First-principles data

Calculations on wurtzite BeO (P63mc) with optB86b-vdW yield a calculated widest gap in the density of states around EF of 7.804 eV and a calculated energy gap between occupied and unoccupied states of 7.804 eV. In the lab, it shows a band gap of 10.6 eV.
With PET-MAD-S 1.6 (machine-learned potential), we obtain for Ga3As2N (Cmc21) a modulus of rigidity (Hill average) of 55.51 GPa, a Hill Young's modulus EH of 138.3 GPa, an alloy formation enthalpy from the P63mc parent compounds GaN and GaAs of 149.1 meV/atom, a νH of 0.245, a Vickers hardness predicted by an empirical model of 8.382 GPa and a longitudinal acoustic velocity (polycrystalline average) of 5.378 km/s.
Calculations on a neutral vacant La site (Va_La) (site 2 of 2) in LaSrO (P-1) (36-atom supercell, elemental reference states) with r²SCAN+D3(BJ)-ATM (remark: doubtful: it includes the strain energy of another functional's geometry) yield an E_form of 2.68 eV.
Calculations on the (10-10) surface of Sc3NiAl5 (P-62m) (11.6 Å film) with PBEsol yield an E_vac − EF of 3.77 eV.
With LDA, we obtain for Zr2Fe3Ge (P63/mmc) a N(E) within ~0.4 eV of EF of 0.766 states/eV per atom, a degree of spin polarisation around EF of -10.75 % and a largest local spin magnetic moment μ_spin of 1.588 μ_B.
With HSE06, we obtain for a neutral Se vacancy (site 4 of 7) in BaAl4Se7 (Pc) (24-atom cell, from the pure elements) an E_form of 3.03 eV.
Calculations on a neutral vacant Te site (Va_Te) (site 3 of 4) in ordered Sb2S0.5Se0.5Te2 (R3m) (40-atom supercell, elemental reference states) with LDA yield an E_form of 1.72 eV.
Calculations on a (100)-oriented Ni5Fe4 surface (I4/mmm) (11.3 Å thin film) with EAM (force field) yield a surface formation energy of 2.00 J/m².
Calculations on a Cd atom occupying a Hg lattice site (Cd_Hg) (site 2 of 2) in HgCuSeBr (Pmma) (sublattice concentration 1/8) with r²SCAN yield a cell parameter a of 10.06 Å, a unit-cell edge length b of 4.281 Å, a lattice parameter c of 9.702 Å, an average distance from the dopant site to its 2 nearest neighbors of 2.597 Å and a volume change per atom of -0.186 %.
With HISS, we obtain for a (110)-oriented PdTi surface (P4/mmm) (15.8 Å thin film) a calculated band gap of 0.00 eV.
With HSE06, we obtain for ordered Sn0.5Si0.5O2 (Cmmm) a calculated widest gap in the density of states around EF of 4.153 eV and a calculated energy gap between occupied and unoccupied states of 4.153 eV.
Calculations on a (11-20)-oriented SnPbO3 surface (R-3) (10.9 Å thin film) with r²SCAN yield a mean NN distance of 2.094 Å, a slab thickness d between the centres of the outermost atoms of 10.07 Å and a shortest interatomic distance d_min of 2.006 Å.
Calculations on a thin film exposing the (001) face of VNb2C2 (with a thickness of about 11 Å, orientation given in the ordered crystal's own axes) with r²SCAN yield a calculated band gap of 0.00 eV.
Calculations on the (001) surface of TiSiO4 (P-421m) (17.1 Å film) with PBEsol yield an ionization energy of 4.93 eV.
Calculations on a Ca atom occupying an Y lattice site (Ca_Y) in Y2SrO4 (Fd-3m) (sublattice concentration 1/8) with r²SCAN yield a M_tot per cell of 0.992 μ_B and a largest local spin magnetic moment μ_spin of 0.121 μ_B.
Calculations on the (010) surface of HfZrSn (Pnma) (9.6 Å film) with HISS+SOC yield a calculated band gap of 0.00 eV.